Computed values

formula	case	functional	length of the newly formed Si–P bond in the product [Å]	length of the newly formed H–In bond in the product [Å]
clean InP(110) surface	reaction SiH4(g) → SiH3* + H* (dissociative adsorption; SiH3 goes to the P atom and H to the In atom) at two top atoms that surface each other across a trough (bare In and bare P), 1.47 nm² cell	r²SCAN+rVV10	2.25	1.74